We ran PBEsol on tetragonal ordered SrScIn0.75Ga0.25 (space group No. 107) (-1% uniaxial strain along [110]) and found that its mean transverse normal strain is 0.295 %. We ran r²SCAN on tetragonal Be1 C1 N2 (space group No. 119) (-1% uniaxial strain along [001]) and found that its mean transverse normal strain is 0.381 %. We ran r²SCAN on tetragonal ordered MgMnSi0.75Ge0.25 (space group No. 107) (+1% uniaxial strain along [110]) (remark: not the ground state; doubtful: the cells may be in different spin or electronic states, so their differences needn't come from the stated change) and found that its mean transverse normal strain is 1.284 %. We ran r²SCAN on GaAl5N6 (space group P3m1) (-3% uniaxial strain along [0001]) and found that its mean transverse normal strain is 0.504 %. We ran r²SCAN on Ta3AlC2 MAX phase (+1.5% uniaxial strain along [1-100]) and found that its mean transverse normal strain is -0.347 %. We ran r²SCAN on trigonal Al3 Cu1 Ni1 Pt1 (space group No. 156) (-1.2% uniaxial strain along [1-100]) and found that its mean transverse normal strain is 0.437 %. When tetragonal lanthanum oxytelluride (space group No. 139) (+2.25% uniaxial strain along [110]) is calculated with r²SCAN, the mean transverse normal strain is -0.558 %. When In3Al2P2Sb3 (space group R3m) (+3% uniaxial strain along [1-100]) is calculated with r²SCAN, the mean transverse normal strain is -0.779 %. When tetragonal Ag1 Mg1 Sn2 Sr1 (space group No. 119) (+1.5% uniaxial strain along [001]) is calculated with r²SCAN, the mean transverse normal strain is -0.389 %. When hexagonal Mn3Ge (-2.25% uniaxial strain along [0001]) is calculated with r²SCAN, the mean transverse normal strain is 0.407 %. When ilmenite magnesium metatitanate (-1.5% uniaxial strain along [0001]) is calculated with r²SCAN, the mean transverse normal strain is 0.293 %. We ran r²SCAN on GaSnSb (space group P-3m1) (-3% uniaxial strain along [1-100]) and found that its mean transverse normal strain is 0.772 %. We ran r²SCAN on tetragonal ordered Sr0.25Ca0.75S (space group No. 123) (+1.5% uniaxial strain along [110]) and found that its mean transverse normal strain is -0.216 %. When Hg2Mg4SeTe5 (space group P3m1) (-1.6% uniaxial strain along [11-20]) is calculated with r²SCAN, the mean transverse normal strain is 0.533 %. When tetragonal Ag2 Mg1 Se4 Sn1 (space group No. 111) (-1.5% uniaxial strain along [001]) is calculated with r²SCAN, the mean transverse normal strain is 0.623 %. When trigonal Cd3 Se1 Te5 Zn3 (space group No. 156) (+3% uniaxial strain along [0001]) is calculated with HSE06, the mean transverse normal strain is -0.794 %. We ran r²SCAN on SrCaO2 (space group I41/amd) (+1.5% uniaxial strain along [110]) and found that its mean transverse normal strain is -0.344 %. When 8H-carborundum (+1.5% uniaxial strain along [1-100]) is calculated with r²SCAN, the mean transverse normal strain is -0.199 %. When AlB2-type scandium diboride (space group No. 191) (+3% uniaxial strain along [0001]) is calculated with PBEsol, the mean transverse normal strain is -0.366 %. When white tin (elemental tin) (-1% uniaxial strain along [001]) is calculated with r²SCAN, the mean transverse normal strain is 0.305 %. We ran r²SCAN on wurtzite BeO (space group P63mc) (+1.2% uniaxial strain along [1-100]) and found that its mean transverse normal strain is -0.219 %. We ran r²SCAN on trigonal Cl2 H1 K3 (space group No. 164) (-1.5% uniaxial strain along [11-20]) and found that its mean transverse normal strain is 0.441 %. We ran r²SCAN on orthorhombic Mo1 O8 V2 (space group No. 35) (-1.5% uniaxial strain along [010]) and found that its mean transverse normal strain is 0.872 %. When argutite (germanium oxide) (+2.4% uniaxial strain along [110]) is calculated with r²SCAN, the mean transverse normal strain is -0.240 %. We ran HSE06 on rhombohedral ordered CdS0.2Se0.2Te0.6 (space group No. 160) (+1.6% uniaxial strain along [0001]) and found that its mean transverse normal strain is -0.462 %. When In2BP3 (space group I-4m2) (-3% uniaxial strain along [001]) is calculated with r²SCAN, the mean transverse normal strain is 1.116 %. When tetragonal aluminium nitride (space group No. 136) (+1.5% uniaxial strain along [110]) is calculated with r²SCAN, the mean transverse normal strain is -0.281 %. When hexagonal Pd2 Si3 (space group No. 194) (-1.2% uniaxial strain along [0001]) is calculated with r²SCAN, the mean transverse normal strain is 0.365 %. When hexagonal titanium(II) selenide (space group No. 194) (-0.5% uniaxial strain along [0001]) is calculated with PBEsol, the mean transverse normal strain is 0.182 %. We ran r²SCAN on anatase (titania) (+1% uniaxial strain along [110]) and found that its mean transverse normal strain is -0.414 %. We ran r²SCAN on tetragonal dihafnium silicide (space group No. 140) (-1% uniaxial strain along [110]) and found that its mean transverse normal strain is 0.227 %. We ran PBEsol on tetragonal Mn2 Pt1 W1 (space group No. 123) (-0.8% uniaxial strain along [110]) and found that its mean transverse normal strain is 0.215 %.